Simulation summary

BEEF-vdW on rescaled rev-vdW-DF2 geometries run on F adatom on the mixed Al/Ni-terminated NiAl(110) surface, fluorine in the energetically favored site, area density 1.4 nm⁻² (remark: the same calculation in rev-vdW-DF2 missed its lab check on pure metals; has an imaginary mode, so a lower structure may lie near) finished: adsorption energy (F taken from gaseous HF minus ½ H2, negative if exothermic) = -1.09 eV
rev-vdW-DF2 run on rhombohedral-stacked bilayer BN (Ab Bc from bottom to top), biaxial strain of -4%, stacking sequence read from the bottom up, capital letters denote anions (remark: not checked against measurements) finished: dipole potential step (upper vacuum relative to lower vacuum) = 110.3 mV, rigid-layer shear mode frequency = 33.0 cm-1, interlayer breathing mode of rigid layers = 86.3 cm-1, V_top − V_bottom (mean electrostatic potential at each layer's atoms) = 107.0 mV
r²SCAN+rVV10 on r²SCAN geometries run on HfO₂(1̄11) (monoclinic, clean surface), one impact of a neutral 35 eV Ar atom, incident along the normal, aimed at a point 0.1 Å from the highest atom, which is O, on a line that passes 0.10 Å from O at the top and 1.82 Å from Hf 0.9 Å below the top, slab at 0 K (remark: not checked against measurements; one trajectory, not a mean) finished: energy of the relaxed post-impact slab and all outgoing species at rest, relative to the initial slab plus the isolated projectile = 1.45 eV
ωB97M(2)//PBE0-D3(BJ) run on gas-phase reaction [Sn(NMe2)2]2 → 2 Sn(NMe2)2 (remark: not checked against measurements) finished: 298 K dissociation enthalpy = 136.0 kJ mol⁻¹
r²SCAN+rVV10 run on polar Pca2₁ phase of HfO₂ with 3.12 cat.% Sr and compensating vacancies on 1.56% of O sites, (001) film with εxx = εyy = 0% in the film plane, one Hf₃₁SrO₆₃ SQS supercell, all polar units switched together via the tetragonal phase (remark: this method missed its lab check; the tetragonal structure is distorted; real films switch at far lower fields) finished: intrinsic coercive field from the maximum slope of the switching path, forward = 17.7 MV/cm, intrinsic Ec from the steepest slope of the path (backward) = 11.1 MV/cm
hybrid DFT (HSE06) run on F-decorated O vacancy near the interface of amorphous HfO₂ on amorphous InGaZnO₄, 1.1 Å from interface 1 on the amorphous HfO₂ side (remark: one site in one model; a nearby site is lower; a lower state of another sort isn't counted; a lower structure may be missing; includes a wider rearrangement of the stack; not checked against measurements) finished: detachment energy of fluorine as a free atom when the Fermi level lies at the valence band edge of amorphous InGaZnO₄ = 3.98 eV, binding energy with respect to atomic F (positive = exothermic binding) at EF = EV + Eg/2 of amorphous InGaZnO₄ = 5.29 eV, F binding energy with EF at the conduction band edge of a-InGaZnO₄ (free-atom reference, positive = bound) = 6.60 eV
HSE06-D3(BJ)//r²SCAN+rVV10 run on silicon (100) surface, 2×1 dimer reconstruction, with one chlorine atom on each dimer atom, reaction Cl* + BuSH → SBu* + HCl (BuSH = butanethiol), supercell area of 1.18 nm² (remark: not checked against measurements) finished: reaction energy from the separated reactants to the adsorbed products = 0.01 eV, overall energy change of reaction from isolated reactants to isolated products = 0.02 eV, reaction energy for desorption of the gaseous product = 0.01 eV
r²SCAN+rVV10 run on a-SiOCN containing 11 at.% H (Si₄₀O₄₀N₁₈C₁₀H₁₄ cell), one Ar atom, TS at the diffusion bottleneck of one supercell, ring containing 9 Si, 6 N and 3 O, centred 1.59 Å from the nearest atom of the undistorted network, closest approach Ar···H 2.31 Å (remark: the glass is a bond-switching model) finished: Ar Bader charge = -0.02 e, maximum atomic displacement of the glass = 0.85 Å, distortion energy of the glass matrix = 0.42 eV